DFT results

formula & space group & system & functional & remark & result \\
\hline
a Ga vacancy near the interface of HfO2 on GaN(0001) & - & 6.1 Å into the GaN from interface 1, the Ga face, (0001), of GaN against HfO2, at a site bonded to 4 N & r²SCAN & one site in one model; not converged with the cell's size; the same calculation in HSE06 missed its lab check & Fermi level position above the GaN VBM where the stable charge state changes between -1 and -3 1.27 eV \\
zinc-blende SiGe & F-43m & vacancy of Si next to interstitial H, an ordered alloy, net spin 1 μB at charge 0 and 2 μB at charge -1 & DD-r²SCAN & the spin is unsure & E(0/-) - E$_{VBM}$ 0.41 eV; E$_{CBM}$ - E(0/-) 0.69 eV \\
A-lanthanum oxide & - & O$_{i}$–O$_{i}$, charge -1, spin 1/2, about C1 symmetry, nucleus: O with 1 O at 1.44 Å and 4 La at 2.47 to 3.11 Å, part of the defect, 5.64 Å from the atom with the most spin & HSE & this charge is never the stable one & ¹⁷O hyperfine coupling (A$_{xx}$ + A$_{yy}$ + A$_{zz}$)/3 0.10 MHz; ¹⁷O anisotropic HFCC A$_{aniso}$ (A∥ = A$_{iso}$ + 2A_aniso) -0.11 MHz; ¹⁷O quadrupole coupling constant -17.9 MHz; quadrupolar asymmetry parameter η$_Q$ 0.05; Voronoi spin population of the atom 0.000 electrons \\
hydroxylated ($\bar{1}$11) face of monoclinic-phase HfO$_2$ bearing 2.3 terminal and 2.3 bridging OH groups per square nanometer & - & surface O atom (bonded to 3 Hf, and to Zr of the adsorbate; 1.2 Å below the adsorbate-free surface's top heavy atom) beside the adsorbed product of the step O-Zr(C5H5)(NMe2)2* + H2O → O-Zr(C5H5)(NMe2)(OH)* + HNMe2 (earlier: ZrCp(NMe2)3 binds at O-H and loses NMe2 as HNMe2), at a coverage of 0.76/nm² & HSE06 ΔSCF on r²SCAN+rVV10 geometries & its lab check passed, but had no case like this; the product may have lower forms & O 1s core-level binding energy (CLBE, from the surface's pre-adsorption vacuum level, aligned to one measured peak) 535.15 eV; ΔE$_B$(O 1s) relative to the substrate line -0.05 eV \\
clean ($\bar{1}$11) face of ZrO$_2$ in the monoclinic phase & - & Cl atom (in Cl3Ti; bonded to Ti) of the adsorbed product of the step TiCl3* → TiCl2* + Cl* (earlier: TiCl4 dissociates at its bond to Cl), at a coverage of 0.75/nm² & r²SCAN on r²SCAN+rVV10 geometries & the product may have lower forms & atoms-in-molecules (AIM) charge on Cl in the ground state -0.57 e; net Bader charge of the core-ionized chlorine atom, core-hole charge included 0.10 e; Bader electrons gained by the adsorbate upon core-hole creation (overestimates the charge transfer) 0.34 \\
SiH$_4$ adsorbed on a silicon-terminated TaSi$_2$(10$\bar{1}$2) slab precovered with 6.5 iodine atoms per nm² & - & supercell area of 1.53 nm² & rev-vdW-DF2 & the surface itself rearranges; an adsorbed state may be short-lived; the search may have missed a lower arrangement of the layer & Bader charge on the adsorbate (net) -0.01 e; ΔΦ (after minus before adsorption) -0.04 eV; highest harmonic vibrational frequency of the adsorbate 2182 cm⁻¹ \\
C (carbon) & #227 & Sn on C's site at the 30° Shockley partial, Burgers vector 1/6⟨112⟩, line along ⟨110⟩, glide plane (111), core structure: glide set, with its core atoms paired along the line, one defect per 10.1 Å of line & r²SCAN & this method missed its lab check in Si & defect–dislocation binding energy for q = 0, positive for attraction 3.38 eV \\
α-germanium & - & B$_{Ge}$–P$_{Ge}$, at the measured lattice, charge 0, C3v symmetry, local vibrational mode: the 3rd highest of 4, 2-fold degenerate & GGA-PBEsol & - & harmonic vibrational frequency (64-site supercell, single k-point) 322 cm⁻¹ \\
Rh(hfac) adsorbed on Rh(100) & - & hfac: hexafluoroacetylacetonate & RPBE//rev-vdW-DF2 & the same calculation in rev-vdW-DF2 missed its lab check; a bond is so stretched that an adsorbate may be little more than its pieces & formation energy (reference states: Rh(s), H$_2$O(g), CH$_4$(g), HF(g), H$_2$(g)) 12.12 eV \\
HNMe2 adsorbed on fluorinated bixbyite Y2O3(111), with 9.3 F per nm² & - & undissociated, 0.52 molecules/nm² & r²SCAN+rVV10 & not checked against measurements; one of several forms of this termination & ΔE$_{ads}$ (negative means binding) -1.17 eV \\
GaN(0001) surface precovered with 3/4 ML OH and 1/4 ML H$_2$O atop Ga, with 7.6 HCl per nm² then adsorbed & - & removal of one surface atom as GaCl3(g), 1.05 nm² supercell & r²SCAN+rVV10 & not checked against measurements; a rebuilt layer, which a real surface needn't reach; an upper bound; the polar slab has an unscreened field; the starting surface has a lower form & minimum removal energy over the sites sampled, any ligands coming from the surface 3.82 eV \\
bixbyite In2O3 & Ia-3 & Al on In's site next to Zn on In's site, charge 0, spin 1/2, on the In site with 6 O at a mean 2.18 Å and the In site with 6 O at a mean 2.19 Å, about C1 symmetry, nucleus: O with 1 Al at 1.99 Å and 2 In at 2.24 to 2.35 Å, with the most spin & PBEsol on HSE06 geometries & a lower, rearranged state exists & ¹⁷O hyperfine coupling (A$_{xx}$ + A$_{yy}$ + A$_{zz}$)/3 -24.4 MHz; ¹⁷O anisotropic HFCC A$_{aniso}$ (A∥ = A$_{iso}$ + 2A_aniso) -83.9 MHz; ¹⁷O quadrupole coupling constant -7.68 MHz; Voronoi spin population of the atom 0.568 electrons \\
amorphous In-Ga-Zn-O (In:Ga:Zn = 3:2:1) & - & O atom (bonded to 3 In and 1 Ga at 2.02 to 2.25 Å), quenched structure 4, no defects & r²SCAN with semicore states & such values missed their lab check; a learned potential made the glass & ¹⁷O quadrupolar coupling constant C_Q -2.32 MHz \\
one O atom on free-standing graphene with a divacancy whose 4 rim atoms each carry one H & - & where the atom lands & r²SCAN+rVV10 & - & largest harmonic wavenumber from the guest-only partial Hessian (sheet frozen) 705 cm⁻¹; 2nd highest harmonic vibrational frequency of the guest (sheet fixed) 462 cm⁻¹; 3rd highest harmonic vibrational frequency of the guest (sheet fixed) 383 cm⁻¹ \\
the aqueous cleavage of the Si-N bond of Si(NH2)2(OH)-N(SiH3)2 (a cluster model of silicon nitride) by H3PO4 with H3O⁺ & - & 3 further explicit waters, etchant at 1 mol/L, its parts already together, associative path & LC-ωPBE-D3(BJ)/SMD//B3LYP-D4 & this method missed its lab check; probably overstates the barrier, as another protonated group would leave first; ωB97M-V's Si-N barriers are far below those from measured etch rates & free energy of activation ΔG$_{act}$ (25 °C, max. rise from reactants or any prior minimum) 30.9 kJ mol⁻¹; log10 of the per-bond transition state theory rate in s⁻¹ at 25 °C with 1 M preformed etchant complex 7.4 \\
H-covered 4H-SiC(0001) with bilayer steps, apart from the reacting sites & - & reaction SiH3Cl(g) → SiH3* + Cl* (dissociative adsorption) at two neighbouring atoms of a step's edge (bare C and bare C), 2.62 nm² supercell & r²SCAN+rVV10 & - & zero-point vibrational energy (ZPVE) correction to the adsorption energy of the reactant before it reacts 0.02 eV; zero-point vibrational contribution to the energy of reaction, with the separated reactants as the zero of energy and the product as the final state 0.10 eV \\
amorphous In-Ga-Zn oxide (In:Ga:Zn = 4:1:1) & - & O atom (bonded to 4 In; 3.53 Å from the defect) at interstitial H (charge +1; as a hydroxyl; nearest metals In at 2.4 Å, In at 2.6 Å, In at 2.7 Å, Ga at 2.8 Å and Ga at 2.8 Å) & LAK on r²SCAN geometries & such values missed their lab check; a learned potential made the glass; includes a lasting rearrangement of the glass & ¹⁷O quadrupolar coupling constant C_Q -2.10 MHz \\
Ge4SeS3 & P-1 & Ta on Ge's site, an ordered alloy, on the 2i site with 3 S neighbours at a mean 2.44 Å & DD-RSH-CAM & - & zero-phonon line for electron capture in charge state +1 0.87 eV; lattice relaxation energy for electron capture by the +1 charge state 0.21 eV; ⟨ħω⟩ (e⁻ capture, initial q = +1) 25 meV; lower-bound Huang-Rhys factor for capture of an electron by the defect with charge +1 8.1; classical activation energy for non-radiative electron capture by a centre of charge +1 0.54 eV; emission peak energy for radiative electron capture in charge state +1 0.67 eV \\
amorphous gallium zinc oxide with an atomic Ga:Zn ratio of 1:1 & - & O atom (bonded to 1 Ga and 3 Zn; 3.63 Å from the defect) at interstitial H (charge +1; as a hydroxyl; nearest metals Ga at 2.3 Å, Ga at 2.3 Å, Zn at 2.4 Å, Ga at 2.7 Å and Zn at 3.0 Å) & HSE06 on r²SCAN geometries & such values missed their lab check; a learned potential made the glass; includes a lasting rearrangement of the glass & ¹⁷O quadrupolar coupling constant C_Q -2.00 MHz \\
amorphous gallium zinc oxide with an atomic Ga:Zn ratio of 1:2 & - & H atom (neighbours Zn at 1.68 Å (which has 3 O), Zn at 1.69 Å (3 O); nearest O at 2.70 and 2.91 Å) at an O vacancy holding two H (charge +2; as one H on metal and a hydroxyl; the missing O was bonded to 4 Zn; nearest metals Zn at 1.8 Å, Zn at 1.9 Å, Zn at 2.1 Å, Zn at 2.4 Å and Zn at 3.4 Å) & r²SCAN & such values missed their lab check, which had only other elements; a learned potential made the glass & C_Q(²H) 0.051 MHz; η$_Q$ 0.71 \\
outward N diffusion at the (0001) surface of ferromagnetic Co & - & 4.2 N/nm² adlayer (2/cell), weakest-bound atom, 2.15–4.3 Å deep → subsurface ≤ 2.15 Å deep, most stable site of each range, rest on the surface & BEEF-vdW on rescaled rev-vdW-DF2 geometries & not checked against measurements & overall activation energy (no ZPE) 1.36 eV \\
F replacing one Se atom in isolated 1L puckered GeSe & - & - & dielectric-dependent range-separated hybrid r²SCAN & the defect holds the carrier little better than the perfect sheet does; the same atoms are lower as another defect; an unsure charge correction; such values missed their lab check & E(-/2-) - E$_{VBM}$ 2.42 eV; E$_{CBM}$ - E(-/2-) 0.23 eV; Fermi-level position of the -1/-2 charge-state transition, with the vacuum level as zero -3.09 eV \\
O vacancy near the interface between amorphous SiO$_2$ and monolayer MoS$_2$, SiO$_2$ on top & - & 1.8 Å from interface 1 on the amorphous SiO$_2$ side & r²SCAN+rVV10 & one site in one model; one charge is only metastable; includes a wider rearrangement of the stack; the same calculation in HSE06 missed its lab check & E$_t$ − E$_V$ (+1/0, ML MoS$_2$) -0.51 eV \\
InGaZnO$_4$ (IGZO) & #10 & Si$_{Ga}$–V$_{Ga}$, ordered cation arrangement, net magnetization 1 μB (q = +1), 0 μB (q = 0) & DD-r²SCAN & one charge is never the lowest (negative U); such values missed their lab check & full width at half maximum of the emission band at 0 K for hole capture at charge 0 0.49 eV \\